Computed values

transition-state theory on r²SCAN+rVV10 predicts that the reaction Ru(EtCp)2 → C14H17Ru* + H* (by C-H scission; Ru(EtCp)2 = bis(ethylcyclopentadienyl)ruthenium) at a full inhibitor layer of acetic acid (bound by AcOH → C2H3O2* + ½ H2; 6.8 per nm²), less one molecule per cell, on Co (0001), bare (1.47 nm² supercell, gas pressure 10 Pa) (remark: not checked against measurements; with estimated vibrations) has an Arrhenius activation energy at 250 °C, relative to the adsorbed state of 1.27 eV and a log10 of the rate constant from the adsorbed state in s⁻¹ at 250 °C of 0.8.